## GaMe3 adsorbed on bare Si(100), with buckled dimers (p(2×2)), coverage 0.85 per nm², reacted: split into GaC2H6 (on Si) and CH3 (on Si), 1 Ga-C bond opened
rev-vdW-DF2//r2SCAN+rVV10 results
remark: the same calculation in r2SCAN+rVV10 missed its lab check; other products may be lower
reactive chemisorption energy, gas-phase reference (negative = exothermic): -2.67 eV

## CF$_2$ on the clean bixbyite Y$_2$O$_3$(111) surface, coverage 0.52 per nm², reacted: split into CO (with O from the surface, on Y) and 2 × F (on Y), 2 C-F bonds opened
r2SCAN+rVV10 results
remark: not checked against measurements; other products may be lower
reactive chemisorption energy, gas-phase reference (negative = exothermic): -5.88 eV

## HCOOH on the TiN(111) surface with a full monolayer of O substituting for the next N layer, coverage 1.08 per nm², reacted: split into CHO2 (on Ti) and H (on O), 1 O-H bond opened
r2SCAN+rVV10 results
remark: not checked against measurements; an idealized termination; other products may be lower
reactive chemisorption energy, gas-phase reference (negative = exothermic): -1.20 eV

## atomic N adsorbed on α-cristobalite SiO2(101) with 4.9 F per nm², coverage 0.61 per nm², reacted: NO (with O from the surface, on Si)
HSE06-D3//r2SCAN+rVV10 results
remark: not checked against measurements; other products may be lower
reactive chemisorption energy, gas-phase reference (negative = exothermic): -0.72 eV

## HfCp2Cl2 adsorbed on bare Ru(0001), coverage 0.99 per nm², reacted: split into HfC10H10Cl (on Ru) and Cl (on Ru), 1 Hf-Cl bond opened
rev-vdW-DF2 results
remark: the same calculation in r2SCAN+rVV10 missed its lab check; other products may be lower
reactive chemisorption energy, gas-phase reference (negative = exothermic): -2.30 eV

## CF2 adsorbed on Si0.5Ge0.5(100)-(2×1), with one H on each dimer atom, coverage 0.82 per nm², reacted: its C on 1 Ge and 1 Si, inserted into a surface bond, and in the surface 1 Ge-Si bond opened
HSE06-D3//r2SCAN+rVV10 results
remark: not checked against measurements; one random arrangement of the alloy; other products may be lower
reactive chemisorption energy, gas-phase reference (negative = exothermic): -2.25 eV

## ClF3 adsorbed on β-Si3N4(0001) with 6.0 NH2 and 6.0 NH per nm², coverage 0.67 per nm², reacted: split into F2Cl (unbound) and F (on N), 1 Cl-F bond opened
rev-vdW-DF2//r2SCAN+rVV10 results
remark: not checked against measurements; other products may be lower
reactive chemisorption energy, gas-phase reference (negative = exothermic): -1.87 eV

## WCl5 adsorbed on bare α-Al2O3(0001), coverage 0.73 per nm², reacted: split into WCl4 (on Al and O) and Cl (on Al), 1 W-Cl bond opened
ωB97M-V//r2SCAN+rVV10 results
remark: not checked against measurements; other products may be lower
reactive chemisorption energy, gas-phase reference (negative = exothermic): -3.56 eV